First-principles data

* (10-11) ilmenite-type cadmium metagermanate surface, O termination above Ge, from the bulk band edges: hybrid DFT (HSE06) VBM depth below vacuum 8.9 eV
* palladium diphosphide (PdP2) [C2/c], (110)-oriented surface, Pd termination above P, from the bulk band edges: hybrid DFT (HSE06) VBM depth below vacuum 4.8 eV